gas-phase dissociative ionization e⁻ + Co(vtms)(CO)2(NO) → Co(CO)2(NO) + SiMe3(vinyl)⁺ + 2 e⁻, vtms: vinyltrimethylsilane; r²SCAN-D4//ωB97X-D3(BJ) (remark: not checked against measurements); 0 K thermochemical threshold energy 10.27 eV
amorphous HfO2 between TiN(001) electrodes with 5.2 more O per nm², N atom (bonded to 5 Ti at 2.06 to 2.10 Å; 3.0 Å from the defect's centre; 4.3 Å into the electrode from the electrode's other outer plane) at an N vacancy (4.3 Å into the electrode from the electrode's outer plane) in a stack; r²SCAN ΔSCF (remark: atoms' shifts narrowly missed their lab check; one small model of the interface; the stack has a lower, rebuilt form; includes a wider rearrangement of the stack); N 1s XPS peak position in binding energy (EF = 0, calibrated to one measured peak) 396.65 eV; N 1s XPS chemical shift from the mean line of the electrode interior in the defect-free stack -0.64 eV
the transition state for diffusion of H into the N-terminated ε-TaN(10-11) surface, the most weakly bound atom of an adsorbed layer of 9.5 H atoms/nm² (8 per cell), with the others left on the surface, between its most stable site on the surface and that up to 2.15 Å deep; rev-vdW-DF2 (remark: the highest saddle may be that of a move along the surface; the saddle leads to a state with another adatom moved); height of the hydrogen atom over the uppermost atoms of the pristine surface 0.08 Å; H–N NN distance 1.32 Å; H–Ta NN distance 1.94 Å; distance from H to its nearest H neighbor in the adlayer 2.75 Å; Bader charge on H 0.05 e
amorphous indium zinc oxide with an atomic In:Zn ratio of 2:1, O atom (bonded to 3 In and 1 Zn; 3.31 Å from the defect) at an O vacancy holding one H (charge -1; as H on metal; the missing O was bonded to 3 In; nearest metals In at 1.9 Å, In at 2.0 Å, In at 2.7 Å, Zn at 3.0 Å and Zn at 3.1 Å); HSE06 on r²SCAN geometries (remark: such values missed their lab check; a learned potential made the glass; it may ionize in a larger cell; metals trap two of the electrons, and in HSE06 such forms are almost never as stable as charge +1); ¹⁷O quadrupolar coupling constant C_Q 3.29 MHz
cubic InAs in F-43m, no. 216, interstitial aluminum atom, net charge +3 e; DFT-PBEsol; Al–As distance to the 4 nearest As neighbors 2.56 Å; Al–In distance to the 6 nearest In neighbors 3.23 Å
perovskite BaTiO3/BaSnO3 (001) superlattice, 3/1 period, free-standing, space group No. 38 (Amm2); r²SCAN+rVV10 (remark: not checked against measurements); theoretical E_gap 2.74 eV
CHF3 adsorbed on fluorinated anatase TiO2(101), with 5.2 terminal F and 5.2 bridging F per nm², adsorbed without dissociation, 0.86/nm²; rev-vdW-DF2//r²SCAN+rVV10 (remark: not checked against measurements); adsorption energy, defined as E(adsorbate/surface) − E(surface) − E(free adsorbate) -0.17 eV
orthorhombic Pca2_1 Hf0.5Zr0.5O2 doped with Si on 6.25% of the cation sites, with uncompensated vacancies on 1.56% of the O sites, fully relaxed at zero stress, one Hf15Zr15Si2O63 special quasirandom structure, uniform switching path that exchanges the polar and spacer layers; HSE06 on r²SCAN+rVV10 geometries; theoretical E_gap (at the transition state) 2.25 eV